gaseous YCp(SH), name: (cyclopentadienyl)(sulfanyl)yttrium / ωB97M-V//ωB97X-D3(BJ) (remark: not checked against measurements) / AIE 5.40 eV
gaseous V(NtBu)Cl3, name: (tert-butylimido)trichlorovanadium / B2GP-PLYP-D3(BJ)//ωB97X-D3(BJ) (remark: not checked against measurements; the ion is at best metastable) / AIE 9.88 eV
gaseous NbEt3, name: triethylniobium / ωB97M-V//ωB97X-D3(BJ) (remark: not checked against measurements) / AIE 5.48 eV
gaseous Cr(C6H6)(CO)3, name: (benzene)tricarbonylchromium / ωB97M-V//ωB97X-D3(BJ) (remark: not checked against measurements; far from the other functionals; the double hybrid and the other functionals disagree) / AIE 6.70 eV
gaseous Co(NH2)(iPr-amd), name: amido(N,N'-diisopropylacetamidinato)cobalt / ωB97M-V//ωB97X-D3(BJ) (remark: not checked against measurements; a ground state's spin is unsure) / AIE 7.17 eV
gaseous NbCl5(SMe2), name: pentachloro(dimethyl sulfide)niobium / r2SCAN-D4//ωB97X-D3(BJ) (remark: not checked against measurements; DFT may falsely share the charge between the ion's pieces) / first adiabatic ionization energy (cation fragmented but still loosely held together) 8.54 eV
gaseous VCl3(NiPr2), name: trichloro(diisopropylamido)vanadium / B2GP-PLYP-D3(BJ)//ωB97X-D3(BJ) (remark: not checked against measurements; the double hybrid and the other functionals disagree; spin-contaminated; the ion is at best metastable) / AIE 6.28 eV
gaseous SbMe2(NiPr2), name: (diisopropylamido)dimethylantimony / r2SCAN-D4//ωB97X-D3(BJ) (remark: not checked against measurements; the ion is at best metastable) / AIE 6.73 eV / electron affinity E(optimized neutral) − E(optimized anion) -0.39 eV / VDE of the anion 0.93 eV
gaseous NiMe2(cod), name: (1,5-cyclooctadiene)dimethylnickel / B2GP-PLYP-D3(BJ)//ωB97X-D3(BJ) (remark: not checked against measurements) / adiabatic IP (cation undergoes rearrangement) 5.41 eV
gaseous PMe2(tBu), name: (tert-butyl)dimethylphosphine / ωB97M-V//ωB97X-D3(BJ) (remark: not checked against measurements) / AIE 7.54 eV
gaseous Zr(NMe2)2(OSiH3), name: bis(dimethylamido)(siloxo)zirconium / ωB97M-V//ωB97X-D3(BJ) (remark: not checked against measurements) / AIE 5.58 eV
gaseous Co(CF3)(CO)3, name: tricarbonyl(trifluoromethyl)cobalt / B2GP-PLYP-D3(BJ)//ωB97X-D3(BJ) (remark: not checked against measurements; a ground state's spin is unsure) / AIE 8.88 eV
gaseous GaMe2(hmds), name: (bis(trimethylsilyl)amido)dimethylgallium / r2SCAN-D4//ωB97X-D3(BJ) (remark: not checked against measurements) / AIE 7.33 eV / electron affinity E(optimized neutral) − E(optimized anion) 0.29 eV / VDE of the anion 1.43 eV
gaseous Hf(NMe2)2(SMe), name: bis(dimethylamido)(methanethiolato)hafnium / ωB97M-V//ωB97X-D3(BJ) (remark: not checked against measurements) / AIE 5.57 eV
gaseous Cr(CO)4(PH3), name: tetracarbonyl(phosphine)chromium / B2GP-PLYP-D3(BJ)//ωB97X-D3(BJ) (remark: not checked against measurements; the double hybrid and the other functionals disagree; a ground state's spin is unsure; spin-contaminated; this method's vertical and adiabatic electronic energies are in an impossible order, so at least one is poor) / AIE 8.63 eV
gaseous CrO2Et2, name: diethyldioxochromium / CCSD(T)//ωB97X-D3(BJ) (remark: not checked against measurements; a large triples correction; spin-contaminated) / adiabatic IP (cation undergoes rearrangement) 8.10 eV
gaseous NiH(iPr-amd), name: (N,N'-diisopropylacetamidinato)hydridonickel / B2GP-PLYP-D3(BJ)//ωB97X-D3(BJ) (remark: not checked against measurements; a ground state's spin is unsure) / AIE 7.33 eV
gaseous Ir(iPr-amd)(C2H4), name: (N,N'-diisopropylacetamidinato)(ethylene)iridium / B2GP-PLYP-D3(BJ)//ωB97X-D3(BJ) (remark: not checked against measurements) / AIE 6.09 eV / electron affinity E(optimized neutral) − E(optimized anion) 1.01 eV / VDE of the anion 1.81 eV
gaseous BMe(Me-amd), name: (N,N'-dimethylacetamidinato)(methyl)boron / ωB97M-V//ωB97X-D3(BJ) (remark: not checked against measurements) / AIE 5.00 eV
gaseous Cr(CO)4(N2), name: tetracarbonyl(dinitrogen)chromium / B2GP-PLYP-D3(BJ)//ωB97X-D3(BJ) (remark: not checked against measurements; the double hybrid and the other functionals disagree; a ground state's spin is unsure; spin-contaminated; this method's vertical and adiabatic electronic energies are in an impossible order, so at least one is poor) / AIE 8.82 eV